Computed values

With HSE, we obtain for tetragonal Lu₂CH₂ (I4̄m2) a calculated band gap of 1.2 eV.
Calculations on rhombohedral ordered ZnSe₀.₅Te₀.₅ (R3m) with HSE06@PBE yield a calculated band gap of 1.4 eV. In experiments on ZnSe0.5Te0.5 (alloy, F-43m), the band gap is 2.3 eV.